DFT results

CaBeGe (P6₃/mmc) was studied in r²SCAN, where its density equals 3.48 g/cm³, its energy above competing phases equals 7 meV/atom, its cohesive energy equals 3.76 eV/atom and its states at Fermi level equals 0.19 per eV per atom.
Within r²SCAN, YTa₂O₆ (Pmc2₁) is found to have a density of 7.75 g/cm³, an energy above competing phases of 84 meV/atom, a cohesive energy of 7.38 eV/atom and a states at Fermi level of 0.26 per eV per atom.
Within r²SCAN+rVV10, double perovskite Sr₂ErNbO₆ is found to have a density of 6.39 g/cm³ and an energy above competing phases of -44 meV/atom.
Cu₂HgTiSe₄ (I4̄2m) was studied in r²SCAN, where its density equals 6.15 g/cm³, its energy above competing phases equals 62 meV/atom and its cohesive energy equals 3.46 eV/atom.